DFT results

| compound | system | method | mean Born effective charge of La [e] | mean Born effective charge of Hf [e] | mean Born effective charge of Zr [e] | mean Born effective charge of O [e] | mean Born effective charge of H [e] |
|---|---|---|---|---|---|---|---|
| P42/nmc-phase Hf0.5Zr0.5O2 whose cation sites are 3.12% La and whose anion sites are 1.56% H | 0 GPa, Zr16Hf15LaO63H quasirandom supercell, single configuration | r2SCAN+rVV10 | 4.12 | 5.30 | 5.38 | -2.68 | -0.96 |